DFT results

K2NiF4-type Rb2MnF4 by r2SCAN+U → shear modulus 19 GPa, Young's modulus 51 GPa
MgHgTe2 (I-42d) by r2SCAN+rVV10 → volume 34 Å³ per atom
TiPd2 (I4/mmm) by DFT-r2SCAN → magnetic moment 0.0 μB per atom
Ho2NiIn (Cmcm) by DFT-r2SCAN (remark: 4f moments left out) → magnetic moment 0.0 μB per atom
Pr2Al2Ge (Immm) by DFT-r2SCAN → density 5.57 g/cm³, energy above competing phases 242 meV/atom, states at Fermi level 0.50 per eV per atom
LuAl7C32N16H32Br24 (C2) by DFT-HSE06 → computed band gap 3.5 eV
LiNi6Si4 (P-6m2), (20-21) surface plane by DFT-r2SCAN (remark: on the NiSi side of (20−21), with the saddle 0.12 eV below the gas) → barrier to splitting gaseous H2O in r2SCAN 0.00 eV
TiNb7Ga24 (P4/mmm) by DFT-r2SCAN → magnetic moment 0.0 μB per atom
2H-InAs, Li_i center by the study of a defect (r2SCAN+rVV10, against HSE06's band edges) → defect's formation energy in mid-gap, under the growth that favours it -0.02 eV, interstitial's formation energy in mid-gap, from its element -0.95 eV
Na2TiP2 (Ibam), (010) surface plane, against: CdTe by HSE06, as a correction to r2SCAN+rVV10 → ionisation energy by HSE06 3.74 eV, electron affinity by HSE06 2.84 eV
ordered Sr0.75Ca0.25O (Pm-3m) by DD-r2SCANH with spin-orbit coupling → excess of the least direct gap over the band gap by DD-r2SCANH 0.00 eV
BaTaO3 (Pm-3m), (100) surface plane by r2SCAN+rVV10 → work function 2.0 eV
HfTaN2 (Pbcm) by DFT-r2SCAN → formation energy -1.6 eV per atom
Ba(SCN)2 (C2/c), (100) surface by G0W0@r2SCAN, with the vacuum from r2SCAN → ionisation energy by G0W0 8.38 eV, electron affinity by G0W0 1.69 eV
antifluorite Rb2O by derived from r2SCAN, and from the RPA on the lowest face (on RPBE's orbitals, with r2SCAN's relaxation) → Griffith toughness by the RPA 0.118 MPa √m
MnSbS3 (C2/m), (001) surface plane by r2SCAN+rVV10 → ionization energy 6.0 eV